{"compound": "non-crystalline InGaZnO₄ formed by cooling at 3 kelvin per picosecond", "system": "Zn atom (bonded to 4 O; 2.48 Å from the defect) at interstitial H (charge -1; as a hydroxyl; nearest metals Ga at 2.3 Å, Zn at 2.4 Å, Zn at 2.5 Å, Zn at 2.6 Å and In at 2.6 Å)", "method": "r2SCAN meta-GGA", "remark": "not checked against measurements; a learned potential made the glass; it may ionize in a larger cell; metals trap two of the electrons, and in HSE06 such forms are almost never as stable as charge +1; without the cell's charged background, about 0.2 eV higher per unit of positive charge; with the core hole its sign may differ", "Zn 1s binding energy shift in the initial-state approximation, relative to the Zn mean in the pristine film [eV]": 0.15, "Zn 1s BE shift (initial state only, same atom, defective minus pristine) [eV]": 0.20}
{"compound": "MoC", "space_group": "P6̄m2", "system": "rhenium diffusion by exchange with a vacancy, replacing molybdenum, with a molybdenum-site vacancy as its partner", "method": "r2SCAN meta-GGA", "remark": "a structure wasn't relaxed in its final electronic state", "Q_B(Re, TS) from Bader charge analysis [e]": 1.00, "magnetic moment of Re at the transition state [μB]": 0.64, "transition-state relaxation volume [Å³]": 1.7, "closest Re-C contact in the saddle-point configuration [angstrom]": 1.93}
{"compound": "TiAl", "space_group": "P4/mmm", "system": "L1₀ lattice, pulled along [100], remaining stresses relaxed", "method": "r2SCAN meta-GGA", "remark": "run without spin, though a magnetic state lies lower at the highest stress", "lowest phonon frequency at 10% tensile strain (small-supercell wavevectors, translational modes excluded, negative if imaginary) [THz]": 3.11, "lowest phonon frequency at 12.5% tensile strain (small-supercell wavevectors, translational modes excluded, negative if imaginary) [THz]": 2.55}
{"compound": "RuSi", "space_group": "Pm-3m", "system": "in uniaxial strain normal to (111), lateral lattice held", "method": "r2SCAN meta-GGA", "remark": "past the first instability in r2SCAN", "Cauchy stress at 9% tensile strain [GPa]": 23.4, "Cauchy stress at 12% tensile strain [GPa]": 27.4, "Cauchy stress at 15% tensile strain [GPa]": 30.1, "Cauchy stress at 18% tensile strain [GPa]": 31.8, "Cauchy stress at 21% tensile strain [GPa]": 32.7, "Cauchy stress at 24% tensile strain [GPa]": 33.2}
{"compound": "clean Cu(111) surface", "system": "band of the skeletal bend at C bonded to Mo and O (mixed with the skeletal bend at Mo bonded to five C and four Cu; the 2nd highest in wavenumber of 3 such; 4 modes per cell) at the reacting site after the step Mo(CO)6 → Mo(CO)5* + CO*, simulation cell of 0.9 nm²", "method": "r2SCAN+rVV10", "remark": "such values missed their lab check in r2SCAN+rVV10; the product may have lower forms", "lowest harmonic frequency in the band [cm-1]": 475, "ω_harm (highest mode of the band) [cm-1]": 503}
{"compound": "clean Mo(110) surface", "system": "band of the in-plane vibration of H bonded to three Mo (the higher in wavenumber of 2 such; one mode per cell) at the reacting site before the step Et* + H* → C2H6 (earlier: C2H6 dissociates at a bond to H), simulation cell of 1.1 nm²", "method": "r2SCAN+rVV10", "remark": "such values missed their lab check in r2SCAN+rVV10", "harmonic frequency [cm-1]": 869, "harmonic frequency of the deuterated isotopologue (D replacing H) [cm-1]": 615}
{"compound": "first intermediate of Si–Ge bond scission in Si(GeH₃)(SiH₃)(OH)-GeH₃ (SiGe cluster model) by HF in water", "system": "3 further explicit waters, etchant at 1 mol/L, associative path; at this point: adduct", "method": "B3LYP-D4/C-PCM", "Si(central)–Ge(leaving) bond length [angstrom]": 2.409, "d(Si–F) of the new bond [angstrom]": 1.834, "angle θ between the newly formed bond and the bond to the leaving group (LG) [°]": 91}
{"compound": "gaseous TeH(NiPr2)", "system": "name: (diisopropylamido)hydridotellurium", "method": "ωB97X-D3(BJ)", "net atomic charge of tellurium in the Hirshfeld scheme [e]": 0.13, "Hirshfeld charge of the lone H atom attached to the central Te atom [e]": -0.02, "Hirshfeld fragment charge, NiPr₂ [e]": -0.11}
{"compound": "product complex of the gas-phase abstraction Ti(N(CH3)2)2Cl2 + NH2 → Ti(CH3NCH2)(N(CH3)2)Cl2 + NH3", "system": "doublet state", "method": "ωB97M-V//ωB97X-D3(BJ)", "remark": "not checked against measurements", "enthalpy relative to the separated reactants at 298 K [kJ/mol]": -186.5}
{"compound": "Si/Ti-terminated (0001) face of Ti₅Si₃ with one tin atom substituted at a top-layer silicon site", "method": "r2SCAN+rVV10 on rescaled rev-vdW-DF2 geometries", "remark": "the same calculation in rev-vdW-DF2 missed its lab check on pure metals; the slab may have a lower magnetic state", "formation energy of substitutional Sn on the Si site (relative to bulk solid α-Sn and Si) [eV]": 0.30, "energy of the impurity at this site relative to the same kind of site 5.1 Å deep (negative means more stable here) [eV]": -1.20}
{"compound": "pristine (0001) facet of hexagonal-phase La₂O₃", "system": "surface O atom (bonded to 3 La, and to Si of the adsorbate; 0.5 Å above the adsorbate-free surface's top heavy atom) beside reacted Si2H6 (split into SiH3 (on O) and SiH3 (on La)), surface coverage 0.83 nm⁻²", "method": "PBEsol ΔSCF on r2SCAN+rVV10 geometries", "remark": "its lab check passed, but had no case like this; the substrate's O line converged slowly; other products may be lower; a little less sure, as it converged slowly", "O 1s BE shift from the substrate signal [eV]": 2.09}
{"compound": "Mn substituting for Si at the coincidence interface of tetragonal MoSi2(110) with Ti-terminated TiN(111)", "system": "one solute atom per 0.71 nm², matched at 4:9 surface cells, rotated by 0.1°, TiN strained by 0.9% and 0.6%", "method": "RPBE", "remark": "the same calculation in r2SCAN missed its lab check; an idealized interface, with no sites tried inside the TiN; the conductor would break within itself first", "Rice-Wang strengthening energy per solute atom (positive = strengthening, negative = embrittling), solute remaining on the MoSi₂ surface [eV]": -0.90}
{"compound": "NbSi₂", "space_group": "P6₂22", "system": "free-standing 0.97 nm diameter [10-10] nanowire, 42-atom Nb₁₄Si₂₈ repeat unit", "method": "r2SCAN meta-GGA", "remark": "this method missed its lab check on elements' work functions", "work function [eV]": 4.20}
{"compound": "AlAs", "space_group": "F4̄3m", "system": "Zn on Al's site at the As core of the 90° Shockley partial, Burgers vector 1/6⟨112⟩, line along ⟨110⟩, glide plane (111), core structure: glide set, with the double-period reconstruction, one defect per 16.1 Å of line", "method": "HSE06 on r2SCAN geometries", "remark": "not checked against measurements", "thermodynamically stable defect charge state at the core, midgap Fermi level [e]": -1, "stable q (bulk site, E_F − E_V = E_g/2) [e]": -1, "bulk defect level (0/-1) above E_v [eV]": 0.12}
{"compound": "HfS₂ (P-3m1) with 1.04% of the S sites occupied by Br (3.1×10²⁰ cm⁻³)", "system": "layered crystal in bulk form, neutral dopant superlattice, r2SCAN+rVV10 cell parameters of the undoped host, SOC excluded", "method": "LAK on r2SCAN+rVV10 geometries", "remark": "not checked against measurements", "doping-induced energy shift of the bottom level of the split CB edge manifold [eV]": -0.060, "Bloch spectral weight of the lowest-lying level of the split CB edge [%]": 23, "doping-induced shift of the second-lowest level of the split conduction band edge [eV]": -0.015, "spectral weight of the second-lowest sublevel of the split CBM [%]": 58, "shift ΔE of the third-lowest CBM-derived level upon doping [eV]": 0.090, "spectral weight of the third-lowest CBM-derived level [%]": 17}
{"compound": "Ru(0001) slab with an ordered (2×2) overlayer of O adatoms in threefold hcp positions (¼ monolayer)", "system": "O atom (bonded to H and P; donating an H bond to O; one of 2 alike) of intact adsorbed BuPO3H2, surface coverage 0.57 nm⁻²", "method": "PBEsol ΔSCF on r2SCAN+rVV10 geometries", "remark": "not checked against measurements", "core-level O 1s binding-energy shift (relative to O bonded to H and P in gaseous BuPO3H2, after adding the adsorbate-free surface's work function) [eV]": -1.48}
{"compound": "bare Ni(111)", "system": "etch step CF4(g) → CF3 (on 1 Ni) + F (on 3 Ni) (CF4 breaking its C-F bond), 0.83 nm² cell", "method": "transition-state theory on RPBE//r2SCAN+rVV10", "remark": "not checked against measurements", "log10 of the reaction rate per free site (s⁻¹) from the gas at 1 Torr and 25 °C": -30.4, "log10 of the reaction rate per free site (s⁻¹) from the gas at 1 Torr and 250 °C": -15.6, "log10 of the reaction rate per free site (s⁻¹) from the gas at 1 Torr and 600 °C": -7.5}
{"compound": "hexagonal GaN", "system": "substitutional aluminum impurity at the gallium site complexed with interstitial nitrogen, lowest formation energy configuration for each q", "method": "HSE06 hybrid DFT", "remark": "not checked against measurements", "lowest principal value of the force dipole tensor at defect charge q = +1, Fermi level at the top of the valence band (positive when it dilates the crystal) [eV]": 9.9, "elastic dipole tensor, middle principal component, q = +1, E_F at VBM, positive if the defect expands the lattice [eV]": 11.4, "largest principal value of the elastic dipole tensor in charge state +1 with the Fermi level at the VBM (positive for lattice expansion) [eV]": 19.4}
{"compound": "aminated monoclinic HfO2(001), with 3.8 bridging NH2 and 3.8 bridging OH per nm²", "system": "surface Hf atom (bonded to 5 O and N, and to Cl of the adsorbate; 1.2 Å below the adsorbate-free surface's top heavy atom) beside reacted Cl2 (split into Cl (on Hf) and Cl (on N)), coverage 0.95 per nm²", "method": "r2SCAN ΔSCF on r2SCAN+rVV10 geometries", "remark": "its lab check passed, but had no case like this; the surface is metastable, as it has a lower form; its calibration, in a metal, may not carry over; other products may be lower; less sure for a transition metal in a compound", "Hf 4f7/2 core-level binding energy (CLBE, from the surface's pre-adsorption vacuum level, aligned to one measured peak) [eV]": 20.96}
{"compound": "CCCH₂CH₂CHO + O → CCCH₂CH₂CO + OH reaction with all species adsorbed on Ir(100)", "method": "r2SCAN+rVV10//rev-vdW-DF2", "remark": "the same calculation in rev-vdW-DF2 missed its lab check", "activation energy relative to the separately adsorbed reactants [eV]": 0.62}
{"compound": "a Si vacancy near the interface of pseudomorphic Si on Si0.75Ge0.25(001)", "system": "2.1 Å into the Si0.75Ge0.25 from interface 1, at a site bonded to 4 Si", "method": "HSE06 hybrid DFT", "remark": "one site in one model; this method missed its lab check", "isotropic hyperfine coupling constant A_iso of the 29Si nucleus with the most spin density, charge state +1 [MHz]": -282.9}
{"compound": "the aqueous conversion of [Zr(H3SiO4)2(OH)3(H2O)]⁻ (distorted octahedral, singlet, ligand bound by 2 O, protonated at O ×6) to [Zr(H2SiO4)(H3SiO4)(OH)2(H2O)2]⁻ (octahedral, singlet, ligand bound by 2 O, protonated at O ×5)", "system": "balanced by liquid water; ligand, in any protonation state: silicate", "method": "LC-ωPBE-D3(BJ)/SMD//B3LYP-D4 with no outer waters", "remark": "not checked against measurements", "standard Gibbs energy change at 25 °C [kJ/mol]": 19.1}
{"compound": "gaseous Nb(iPr)Cl4⁻", "system": "doublet, anion of: tetrachloro(isopropyl)niobium", "method": "ωB97X-D3(BJ)", "lowest Hirshfeld atomic spin density among the Cl atoms": 0.00, "maximum Hirshfeld spin population ρ_s(Cl)": 0.06}
{"compound": "amorphous In-Ga-O with In:Ga = 1:2", "system": "Ga atom (bonded to 4 O; 2.23 Å from the defect) at an O vacancy (charge +2; the missing O was bonded to 1 In and 2 Ga; nearest metals Ga at 2.1 Å, In at 2.1 Å, Ga at 2.2 Å, Ga at 2.6 Å and Ga at 3.4 Å)", "method": "LAK on r2SCAN geometries", "remark": "such values missed their lab check; a learned potential made the glass", "⁷¹Ga quadrupole coupling constant (C_Q) [MHz]": 26.7}
{"compound": "InAl3As4", "space_group": "P-43m", "system": "Au on In's site, an ordered alloy, with the pure elements as reservoirs", "method": "r2SCAN with HSE06 band edges", "remark": "not checked against measurements", "formation energy for E_F in the middle of the band gap [eV]": 2.13, "most stable charge state with the Fermi level at midgap [e]": -1}
{"compound": "fluorinated rutile GeO2(110), with 5.6 terminal F and 5.6 bridging F per nm², after adsorbing 7.5 HF per nm²", "system": "1.07 nm² cell", "method": "rev-vdW-DF2//r2SCAN+rVV10", "remark": "a rebuilt layer, which a real surface needn't reach; sensitive to the slab's thickness", "vacuum level shift relative to the unmodified surface, referenced to the electrostatic potential deep in the slab [eV]": -0.53}
{"compound": "sphalerite ZnTe", "system": "substitutional fluorine impurity at the tellurium site, q = +1, F relaxed off-site, no electron–phonon scattering, defect density 1e20 cm⁻³", "method": "HSE06 (partly with r2SCAN force constants) + T-matrix and Boltzmann transport", "remark": "the same calculation in r2SCAN missed its lab check on dopants that give free carriers; the defect's scattering is probably a little low", "lattice thermal conductivity at room temperature with a boundary scattering length of 20 nm [W/(m K)]": 2.00, "lattice thermal conductivity at room temperature with a boundary scattering length of 100 nm [W/(m K)]": 3.31, "lattice thermal conductivity at room temperature with a boundary scattering length of 1000 nm [W/(m K)]": 5.17}
{"compound": "near-interface C interstitial in nitrided SiO₂/4H-SiC on the polar faces", "system": "1.2 Å into the amorphous SiO2 from interface 1, the Si face, (0001), of 4H-SiC against nitrided SiO2, bonded to 1 C + 1 H at charge +2, bonded to 1 C + 1 H + 2 Si at charge -2", "method": "HSE06 hybrid DFT", "remark": "one site in one model; the defect moves or rebonds away from this site", "net spin magnetic moment in charge state 0 [μB]": 0.00, "d(C–H), shortest bond of the C atom, q = 0 [angstrom]": 1.088, "Q(C) from IAO analysis, charge state 0 [e]": -0.36}
{"compound": "layered hexagonal (held flat) ZnO with Li on 25% of the cation sites and Al on 25% of the cation sites", "system": "stress-free, one quasi-random Zn24Li12Al12O48 cell", "method": "r2SCAN meta-GGA", "remark": "not checked against measurements", "unit-cell edge length a [angstrom]": 3.388, "c lattice parameter [angstrom]": 4.209}
{"compound": "Al(dmap)Cl2 adsorbed on Al/Cu-terminated θ-CuAl2(101)", "system": "dmap: 1-dimethylamino-2-propoxide", "method": "detailed balance with unit sticking on rev-vdW-DF2", "remark": "this method missed its lab check on binding energies", "log10(k_des/s⁻¹) at 200 °C": 0.8, "log10(k_des/s⁻¹) at 300 °C": 3.7, "log10(k_des/s⁻¹) at 400 °C": 5.7}
{"compound": "reaction Zr(CH3)2Cp2* → Zr(CH3)2(Cp)* + (Cp)* on Al-terminated D023-ZrAl3(110)", "method": "RPBE//rev-vdW-DF2", "remark": "this method puts whole depositions too far uphill", "ΔE_r (each adsorbed species calculated separately) [eV]": -0.30}
{"compound": "4H-SiC", "system": "rhodium interstitial defect, 4H polytype, charge 0, spin 1/2, about C1 symmetry, nucleus: Si with 3 C at 1.84 to 1.99 Å and 1 Rh at 2.14 Å, 2.66 Å from the atom with the most spin", "method": "PBEsol on HSE06 geometries", "remark": "the isotropic part lacks core polarization", "Si-29 contact hyperfine constant [MHz]": -29.8, "anisotropic part b of the silicon-29 hyperfine interaction (where A∥ = a + 2b) [MHz]": -5.08}